Task: estimate the r2SCAN-D4//ωB97X-D3(BJ) result for the gas-phase dissociative ionization e⁻ + PCl2(NEt2) → PCl(NEt2)⁺ + Cl + 2 e⁻ (remark: not checked against measurements).
Answer: 0 K thermochemical threshold energy 9.92 eV

Task: estimate the r2SCAN result for a lead atom occupying a silicon lattice site (Pb_Si) in GeSi3 (P-4m2, tetragonal) (ordered alloy, Wyckoff 2g, site coordination 2 Si + 2 Ge, d_avg = 2.38 Å) (remark: may be far off, from a poor partition).
Answer: Bader charge of the Pb atom in charge state 0 0.00 e

Task: estimate the ωB97M-V/SMD//B3LYP-D4 with no outer waters result for [MoF6]²⁻(aq) (spin-1 octahedral complex).
Answer: Wiberg index for the molybdenum–fluorine bond 0.54

Task: estimate the B2GP-PLYP-D3(BJ)//ωB97X-D3(BJ) result for the vapor-phase elimination of atomic O from HfOF to give HfF (remark: not checked against measurements).
Answer: dissociation energy at 0 K 7.39 eV

Q: What does transition-state theory on r2SCAN+rVV10 give for the reaction Al-O + NH3 → Al-NH2 + H-O of one molecule with one Al-O bond in a-Zr2Al2O7 (for a representative 1.78 Å bond between the Al under attack (bound to 5 O) and the leaving-group O (bound to 2 Al and 1 Zr, at 95° and 136° to the bond)) (remark: not checked against measurements; a learned potential made the glass; other bonds change too; may be several orders of magnitude too high; the search is unsure in glasses with a metal; the attacked bond doesn't fully break; no tunnelling or back reaction)?
A: The intrinsic rate constant at 25 °C with the molecule in place at the bond (log10 of the value in s⁻¹) is -1.8.

Task: estimate the r2SCAN + T-matrix and Boltzmann transport result for a nickel atom occupying a gallium lattice site (Ni_Ga) in β-gallium oxide (C2/m, monoclinic) (octahedral Ga site, charge -1, 2 unpaired electrons, no free-carrier scattering, averaged over directions) (remark: this method missed its lab check on dopants that give free carriers; the defect's scattering is probably a little low; leaves out scattering by the defect's spin or reorientation).
Answer: lattice heat conductivity for 1 × 10¹⁷ defects per cubic centimetre at 300 K 18.7 W/mK, lattice thermal conductivity at 300 K for a defect concentration of 1 × 10¹⁸ cm⁻³ 18.7 W/mK, lattice thermal conductivity at 300 K for a defect concentration of 1 × 10¹⁹ cm⁻³ 18.7 W/mK, phononic thermal conductivity at 300 K with 1 × 10²⁰ defects per cubic centimeter 18.2 W/mK and phonon thermal conductivity at 300 K and a defect density of 1 × 10²¹ cm⁻³ 15.1 W/mK

Q: What does PBE0-D3(BJ) give for the gas-phase reaction SeHPh → Se + C6H6 (remark: not checked against measurements)?
A: The enthalpy of reaction at 298 K is 163.7 kJ/mol and the reaction entropy ΔSr (298 K, 1 bar) is 98 J/(mol K).

Task: estimate the rev-vdW-DF2//r2SCAN+rVV10 result for the removal of one surface atom as Ir(g) on initially bare Ir(111), after adsorbing 3.9 N per nm² (0.76 nm² cell) (remark: not checked against measurements; an upper bound).
Answer: lowest removal energy found among the sites, with any ligands supplied by the surface 8.76 eV

Q: What does scalar-relativistic MP2 give for an isolated pair of neutral Fe and Br atoms (lowest electronic state found, head-on collision, by centre-of-mass energy) (remark: not checked against measurements; less sure, as one determinant describes the pair poorly)?
A: The distance of closest approach at 1 eV is 1.703 Å and the distance of closest approach at 3 eV is 1.610 Å.

Q: What does optB88-vdW on rev-vdW-DF2 geometries give for an ordered monolayer of the phosphonic acid C11H25O4P (R-PO(OH)2 → RPO3H* + H*, R = 11-hydroxyundecyl, H* on a surface anion) on TiO2 (anatase, (101) surface, no adsorbates) (areal density 2.58 nm⁻², 1-molecule supercell) (remark: not checked against measurements)?
A: The grafting energy per molecule from the vapour onto the ungrafted surface (favourable when negative) is -3.66 eV.

Task: estimate the r2SCAN+rVV10 result for the etch step *PtF3 + *F → PtF4(g) (the Pt is an adatom, and takes F from the terrace) on Pt(111) with 8.4×10¹⁴ cm⁻² F adsorbed on the terrace (1.07 nm² surface cell).
Answer: Bader charge of the reacting Pt atom in the activated complex 1.25 e and Bader charge of the reacting F atom in the activated complex -0.54 e

Task: estimate the r2SCAN-D4//ωB97X-D3(BJ) result for the gas-phase dissociative ionization e⁻ + Ir(CO)(CNMe) → Ir(CO) + CNMe⁺ + 2 e⁻ (CNMe: methyl isocyanide) (remark: not checked against measurements).
Answer: 0 K thermochemical threshold energy 13.57 eV

Task: estimate the r2SCAN with semicore states result for an O atom (bonded to 3 In and 1 Zn at 2.02 to 2.34 Å) in amorphous InGaZnO4 (quenched sample no. 8, free of defects) (remark: such values missed their lab check; a learned potential made the glass).
Answer: ¹⁷O quadrupole coupling constant (C_Q) -1.89 MHz

Q: What does HSE06-D3//r2SCAN+rVV10 give for WCl5 adsorbed on β-Si3N4(0001) with 6.0 NH2 and 6.0 NH per nm² (coverage 0.67 per nm², intact) (remark: not checked against measurements)?
A: The adsorption energy, defined as E(adsorbate/surface) − E(surface) − E(free adsorbate) is -1.82 eV.

Task: estimate the r2SCAN+rVV10 result for a lone cobalt adatom on a pseudomorphic W monolayer film on Ta(110) (remark: the added element's arrangement is assumed).
Answer: minimum adatom–W distance in the ground-state adsorption geometry 2.39 Å, adsorption height at the most stable site, measured from the clean surface's topmost atom 1.68 Å, Bader partial charge at the energetically preferred site -0.26 e and adatom local spin magnetic moment, magnitude, by Hirshfeld analysis at the energetically most favorable site 1.87 Bohr magnetons

Q: What does RPBE on rescaled r2SCAN geometries give for a free-standing (110) slab, 4.05 nm thick, of NiAl (nickel monoaluminide) (Pm-3m, cubic) (20 monolayers, 300 K, transport along [001]) (remark: not checked against measurements)?
A: The ballistic conductance per unit width G/W is 47.9 G₀/nm, the ballistic conductance per unit cross-sectional area is 0.901 ×10¹⁵ S/m², the per-area ballistic conductance ratio (G/A)/(G/A)_bulk is 0.933 and the conductivity relative to bulk at the same constant relaxation time is 0.822.

Task: estimate the CCSD(T)//PBE0-D3(BJ) result for the gas-phase reaction TiBr4 + SiH4 → TiHBr3 + SiH3Br (remark: not checked against measurements).
Answer: Δ‡H (one step, 298 K, from separated reactants) 123.3 kJ/mol

Task: estimate the dielectric-dependent range-separated hybrid r2SCAN result for Mo-Se vacancy pair on neighboring sites in free-standing single-layer 2H-MoSe2 (remark: such values missed their lab check).
Answer: donor level (+/0) above Ev 0.47 eV, donor level (+/0) below Ec 1.97 eV, (+1/0) charge transition level relative to the vacuum level -5.52 eV, acceptor level (0/-) above Ev 1.24 eV, acceptor level (0/-) below Ec 1.19 eV and (0/-1) charge transition level relative to the vacuum level -4.74 eV

Task: estimate the DD-r2SCAN result for Se on O's site in monoclinic HfO2 (P21/c) (in its lowest form at each charge) (remark: the supercell may bias an open shell's anisotropy; not checked against measurements).
Answer: algebraically smallest eigenvalue of Pij, the elastic dipole tensor, in the -1 charge state with EF at the valence-band edge (positive if the crystal expands) 4.6 eV, middle of the three eigenvalues of the elastic dipole P, charge state q = -1, Fermi level pinned at the VBM, P > 0 for expansion 15.4 eV and highest principal component of the elastic dipole tensor, P_max (charge state -1, Fermi level at the valence band maximum, positive for expansion of the host) 28.2 eV

Q: What does r2SCAN give for a Zn atom (with a share of the trapped electrons; neighbours O at 1.92, 2.03 and 2.11 Å; nearest metal In at 2.56 Å; 1.76 Å from the defect) at an O vacancy holding one H (charge -1; as H on metal; the missing O was bonded to 2 In and 2 Zn; nearest metals Zn at 1.8 Å, In at 2.0 Å, Zn at 2.3 Å, In at 2.7 Å and In at 3.7 Å) in non-crystalline In–Ga–Zn oxide with [In]:[Ga]:[Zn] = 5:1:6 (remark: such values missed their lab check; a learned potential made the glass; it may ionize in a larger cell; metals trap two of the electrons, and in HSE06 such forms are almost never as stable as charge +1)?
A: The C_Q (e²qQ/h) of ⁶⁷Zn is -19.0 MHz and the quadrupole asymmetry parameter η is 0.68.

Task: estimate the rev-vdW-DF2 result for the reaction AlHCl2* → AlHCl* + Cl* on Cu(111) (remark: this method puts whole depositions too far uphill).
Answer: energy change of the surface reaction, each species adsorbed on its own 0.29 eV

Q: What does r2SCAN give for As substituting for Si at the coincidence interface of Si-terminated CoSi2(111) with Ta-terminated WC-type TaN(0001) (one solute atom per 0.86 nm², matched at 7:12 surface cells, rotated by 10.9°, TaN strained by -2.2% and -2.2%) (remark: this method missed its lab check; an idealized interface, with no sites tried inside the TaN; the conductor would break within itself first)?
A: The Rice-Wang embrittlement energy per solute atom, signed negative for embrittlers and positive for cohesion enhancers, solute ending up on the TaN fracture surface is -1.30 eV and the ΔW_sep (solute on the TaN fracture surface) is -0.24 J/m2.

Task: estimate the B2GP-PLYP-D3(BJ)//ωB97X-D3(BJ) result for the gas-phase dissociative electron attachment e⁻ + Ta(NtBu)H2 → Ta(NtBu)H + H⁻ (remark: not checked against measurements; a ground state's spin is unsure; lacks the spin-orbit correction).
Answer: 0 K thermochemical threshold energy 2.79 eV

Task: estimate the r2SCAN result for As substituting for Si at the tetragonal MoSi2(110)/Ti-terminated TiN(111) coincidence interface (area per solute 0.71 nm², supercell with 4:9 surface cells, rotation angle 0.1°, in-plane strains in TiN of 0.9% and 0.6%) (remark: this method missed its lab check; an idealized interface, with no sites tried inside the TiN; the conductor would break within itself first).
Answer: Rice-Wang embrittlement energy per solute atom, signed negative for embrittlers and positive for cohesion enhancers, solute ending up on the TiN fracture surface -1.65 eV and ΔW_sep (solute on the TiN fracture surface) -0.37 J/m2